DFT results

Formula, Case, Method, Remark, Transition level above valence band of β-Ga2O3 (+6/+5) [eV]
C on O's site near the interface of amorphous Al2O3 on β-Ga2O3(-201), 0.8 Å inside β-phase Ga2O3 from interface #1, r²SCAN, one site in one model; a metastable level in HSE06; the defect moves or rebonds away from this site; includes a wider rearrangement of the stack; the same calculation in HSE06 missed its lab check, 1.38